When an O vacancy near the interface of amorphous Al2O3 on single-layer WSe2 (2.5 Å into the amorphous Al2O3 from interface 2, at a site bonded to 3 Al, Fermi level at the VBM of monolayer WSe2, against O2 molecules) is calculated with r²SCAN+rVV10 (remark: one site in one model; not converged with the cell's size; a lower structure may be missing; not checked against measurements), the formation energy, charge state +2 is 6.01 eV.

We ran DD-RSH-CAM on Ag incorporated on the Mo sublattice (Ag_Mo) in hexagonal molybdenum(IV) telluride (remark: this charge state isn't settled) and found that its distance between Ag and its nearest neighbor Te in the +1 charge state is 2.76 Å, its off-center distance of the Ag dopant, charge state +1 is 0.01 Å, its distance between Ag and its nearest neighbor Te in the 0 charge state is 2.69 Å, its off-center distance of the Ag dopant, charge state 0 is 0.53 Å, its distance between Ag and its nearest neighbor Te in the -1 charge state is 2.67 Å and its off-center distance of the Ag dopant, charge state -1 is 0.55 Å.

When the band of the Si-H stretch of SiH bonded to Ge and two Si (one mode per cell) at the reacting site after the step SiH2Cl2(g) → SiH2Cl* + Cl* (at two bonded surface atoms (bare Si and bare Ge)) on Si(110) slab with H atoms on the remaining surface sites (1.3 nm² cell) is calculated with GGA-PBEsol (remark: not checked against measurements; the product may have lower forms), the infrared band strength per cell for out-of-plane polarisation is 3.7 km/mol.

We ran r²SCAN with a full core hole on an O atom (neighbours In at 2.10 Å (which has 6 O), In at 2.13 Å (6 O), In at 2.18 Å (5 O), In at 2.39 Å (4 O); 3.07 Å from the defect) at an O vacancy (charge 0; the missing O was bonded to 4 In; nearest metals In at 1.9 Å, In at 2.2 Å, In at 2.3 Å, In at 2.7 Å and In at 3.9 Å) in amorphous multicomponent oxide with In, Ga and Zn cations in a mole ratio of 4:1:1 (1 eV broadening, energy scale calibrated to ZnO's measured peak) (remark: not checked against measurements; a learned potential made the glass) and found that its oxygen K-edge photoabsorption cross section at peak 1 of 2 is 0.54 Mb and its O K-edge XAS peak cross-section (peak 2 of 2) is 1.10 Mb.

We ran B3LYP-D4/C-PCM on the aqueous acid hydrolysis with H3O⁺ of the Hf–O bond of Hf(OSiH3)2(OH)–OSiH3 (cluster model of Hf silicate) (3 further explicit waters, etchant at 1 mol/L, hydrolysis) (remark: this method missed its lab check; the metal has fewer neighbors than in many solids, so may react far more easily than its film; the metal may hold too few waters; ωB97M-V's barriers on metals are below measured ones; forms with a further bridge, which can be much lower, were left out) and found that its Gibbs free energy increase at 25 °C between the two points that define the ωB97M-V barrier is 70.5 kJ/mol.

We ran HSE on N in an interstitial position (N_i) in zinc-blende indium monophosphide (neutral, 1 unpaired electron) (remark: from a small supercell, whose images affect the defect strongly) and found that its minimum nitrogen–phosphorus separation r_min is 1.61 Å and its nitrogen–indium distance for the 2 closest indium neighbors is 2.16 Å.

We ran harmonic transition-state theory on r²SCAN+rVV10//rev-vdW-DF2 on the reaction RhCl3* → RhCl2* + Cl* on Rh(111) precovered with 7.9 NH per nm² (1.01 nm² cell) (remark: the same calculation in rev-vdW-DF2 missed its lab check on clean surfaces' barriers; the layer rearranges into a higher form than its reference, and a lower one may exist; the slab's lower magnetic state isn't used; may be too fast, as any rise to the separated fragments isn't counted) and found that its 200 °C forward rate constant, log10(k/s⁻¹) is 9.2, its 300 °C forward rate constant, log10(k/s⁻¹) is 9.8, its 400 °C forward rate constant, log10(k/s⁻¹) is 10.3 and its log10(reaction probability per collision from the gas) at 300 °C, site blocking by the layer ignored is 0.0.

When a surface O atom (bonded to H and Si, and to In of the adsorbate; donating an H bond to O; 0.2 Å below the adsorbate-free surface's top heavy atom) beside intact adsorbed InCl3 on α-quartz SiO2(0001) with 9.7 geminal silanols per nm² (coverage 0.70 per nm²) is calculated with r²SCAN on r²SCAN+rVV10 geometries, the Bader charge on O in the ground state is -1.49 e and the net Bader charge of the core-ionized oxygen atom, core-hole charge included is -0.89 e.

We ran ωB97M-V/C-PCM//B3LYP-D4 on cleavage of the Si(OH)F-Si back bond (the Si-Si bond) by water with NH3 as helper on an edge of a ten-atom Si cluster capped with H, representing a Si(100) face, in aqueous solution (3 further explicit waters, etchant at 1 mol/L, associative path) (remark: this method missed its lab check) and found that its Gibbs free energy barrier at 25 °C (largest rise from the reactants or any preceding minimum) is 50.7 kJ/mol and its log10 of the Eyring rate constant per bond (s⁻¹) at 25 °C and 1 M etchant is 3.9.

When the removal of one surface atom as HfBr4(g) on initially bare m-HfO2(-111) after adsorption of 10.7 HBr/nm² (1.31 nm² cell) is calculated with r²SCAN+rVV10 (remark: not checked against measurements; a rebuilt layer, which a real surface needn't reach; an upper bound), the ΔE_rem (minimum over sites found, any ligands supplied by the surface) is 3.82 eV.

When Al(CH3)3* on RuAl(100) (Al-terminated) with 14.9 F per nm² pre-adsorbed (1.07 nm² cell) is calculated with rev-vdW-DF2 (remark: the surface itself rearranges), the adsorbate Al–C bond length is 1.99 Å.

When SiH3N(CH3)2 adsorbed on Si-terminated CoSi2(111) precovered with 2.7 Me-amd per nm² (1.49 nm² cell, Me-amd: N,N'-dimethylacetamidinate) is calculated with rev-vdW-DF2 (remark: an adsorbed state may be short-lived; the layer has a lower arrangement that the search missed), the adsorbate C–N bond length is 1.46 Å, the adsorbate N–Si bond length is 1.73 Å and the longest silicon-hydrogen bond length in the adsorbate is 1.51 Å.

When Nb incorporated on the Ti sublattice (Nb_Ti) in Ti2CN (I41/amd) (an ordered alloy) is calculated with PBEsol on r²SCAN geometries (remark: not checked against measurements), the heat of solution of niobium (references: bulk Nb and bulk Ti) is 1.02 eV.

We ran ωB97X-D3(BJ) on the gas-phase oxidative addition Ru(Me-amd)2(CO) + CH4 → RuH(Me-amd)2(CH3)(CO) (Me-amd: N,N'-dimethylacetamidinate) (remark: a species has a lower, rearranged form; the path may end in a higher isomer of the product) and found that its distance in the product between the formerly bonded C and H atoms is 3.30 Å, its MBO of the broken C–H bond in the product is 0.00, its length of the newly formed Ru–C bond in the product is 2.12 Å, its Mayer bond order of the product's new ruthenium–carbon bond is 1.00, its length of the newly formed Ru–H bond in the product is 1.55 Å and its Mayer bond order of the product's new ruthenium–hydrogen bond is 0.82.

When the aqueous cleavage of the Si-Si bond of SiH(SiH3)2-SiH3 (a cluster model of silicon) by OH⁻ (no further explicit waters, etchant at 1 mol/L, associative path) is calculated with ωB97M-V/SMD//B3LYP-D4 (remark: this method missed its lab check; the change with temperature is unreliable; with so few waters the barrier may be far off), the Gibbs free energy barrier at 80 °C (largest rise from the reactants or any preceding minimum) is 35.8 kJ/mol and the log10 of the Eyring rate constant per bond (s⁻¹) at 80 °C and 1 M etchant is 7.6.

We ran DD-r²SCAN + one-dimensional multiphonon theory with HSE06 coupling on Ge on Si's site next to interstitial H in 4H-SiC (P63mc) (on the quasi-cubic site of Si, net spin 1 μB at charge 0 and 0 μB at charge -1) (remark: one charge is never the lowest (negative U); the pair isn't bound at some charges; such values missed their lab check badly, and real capture can be far faster) and found that its electron capture cross-section σn at 300 K via direct multiphonon emission, defect charge q = 0 before capture is 2.3e-20 cm².

When a Ga atom (bonded to 4 O; 3.70 Å from the defect) at an O vacancy holding one H (charge +1; as H on metal; the missing O was bonded to 3 Ga; nearest metals Ga at 1.9 Å, Ga at 2.0 Å, Ga at 2.4 Å, Ga at 2.8 Å and Ga at 3.6 Å) in non-crystalline Ga2O3 is calculated with LAK on r²SCAN geometries (remark: such values missed their lab check; a learned potential made the glass), the NQCC C_Q for Ga-71 is -16.2 MHz.

We ran binary-encounter-Bethe (BEB) theory on G0W0 levels//ωB97X-D3(BJ) on gaseous Pd(CO) (name: carbonylpalladium) (remark: not checked against measurements) and found that its electron-impact ionisation rate coefficient for Maxwellian electrons at kT = 2 eV is 6.2e-16 m³/s, its electron-impact ionisation rate coefficient for Maxwellian electrons at kT = 3 eV is 3.8e-15 m³/s, its electron-impact ionisation rate coefficient for Maxwellian electrons at kT = 5 eV is 1.9e-14 m³/s and its electron-impact ionisation rate coefficient for Maxwellian electrons at kT = 10 eV is 8.2e-14 m³/s.

We ran r²SCAN on niobium trialuminide (NbAl3) (I4/mmm) (D022 structure, in compression along [001], other stresses relaxed) and found that its small-strain Young's modulus is 279 GPa.

We ran DD-PBE0 on HSE06 geometries on B incorporated on the Mg sublattice paired with Sc incorporated on the Mg sublattice (B_Mg–Sc_Mg) in magnesium monoxide (MgO) (Fm-3m) (charge +1, spin 1/2, about Cs symmetry, nucleus: B with 3 O at 1.53 to 1.54 Å and 3 Mg at 2.53 Å, part of the defect and with the most spin) and found that its ¹¹B isotropic HFCC is 651 MHz, its ¹¹B anisotropic hyperfine constant b (A∥ = a + 2b) is 38.9 MHz, its CQ(¹¹B) is -1.53 MHz and its site spin magnetisation (Voronoi-cell integration) is 0.672 electrons.

We ran r²SCAN+rVV10 on an F atom (bonded to Al of the surface; accepting an H bond from O) of reacted HF (split into F (on Al) and H (on O)) on bare α-Al2O3(1-102) (coverage 0.82 per nm²) (remark: other products may be lower) and found that its F(adsorbate)-Al(surface) bond distance is 1.72 Å, its acceptor···H separation in the H bond accepted from O–H is 1.75 Å and its vertical offset Δz from the highest non-H atom of the pre-adsorption surface is 1.4 Å.

When the band of the C-H stretch of CH2 bonded to C and two Ru (the higher in wavenumber of 2 such; 2 modes per cell) at the reacting site after the step Et* → CH2=CH2* + H* (earlier: Et is adsorbed alone) on uncovered (0001) face of ruthenium (1.0 nm² cell) is calculated with r²SCAN+rVV10 (remark: the product may have lower forms), the average length of the stretching bonds is 1.088 Å and the Cartesian IFC between the bonded atoms in the bond direction is 31.6 eV/Å².

We ran HSE on N on O's site next to Si on La's site in hexagonal La2O3 (P-3m1) (charge +1, spin 1/2, on the O site with 6 La at a mean 2.73 Å, about Cs symmetry, nucleus: La with 6 O at 2.37 to 2.68 Å and 1 N at 2.69 Å, 2.69 Å from the atom with the most spin, mean of 2 alike) (remark: this charge is never the stable one; the isotropic part lacks core polarization) and found that its isotropic hyperfine constant a_iso of ¹³⁹La is -16.2 MHz and its anisotropic HF constant b of ¹³⁹La (defined by A∥ = a + 2b) is 3.08 MHz.

When a loss peak (mostly the O-H stretch of OH bonded to two Zn) in the infrared difference spectrum (after less before, reacting groups only, field normal to the surface, 20 cm-1 line width) of the step O-H* + Si(OEt)4 → O-Si(OEt)3* + EtOH on amorphous InGaZnO4 slab bearing 6.9 OH per square nanometer of surface (1.2 nm² cell) is calculated with r²SCAN+rVV10 (remark: such values missed their lab check in r2SCAN+rVV10; one small patch, and a learned potential made the glass; the product may have lower forms), the ν̃_harm is 3809 cm⁻¹.